Calculated properties

| Compound | Space group | Functional | Volume [Å³ per atom] |
|---|---|---|---|
| K2MgCl4 | #139 | DFT-PBEsol | 26.7 |